Computed values

With r2SCAN+rVV10//rev-vdW-DF2, we obtain for the reaction 3 Ir(EtCp)(cod)(g) + 5 SiH2Cl2(g) → Ir3Si5(s) + 3 cyclo[C(CHCH3)CHCHCHCH](g) + 3 CHCCCH(g) + 6 C2H2(g) + 21/2 H2(g) + 10 HCl(g) (cod: 1,5-cyclooctadiene) (remark: this method missed its lab check, putting depositions too far uphill) a reaction energy (electronic) of 37.01 eV, a Gibbs reaction energy at 200 °C, all gases at 1 bar each of 15.93 eV, a Gibbs reaction energy at 300 °C, all gases at 1 bar each of 12.24 eV and a Gibbs reaction energy at 400 °C, all gases at 1 bar each of 8.51 eV.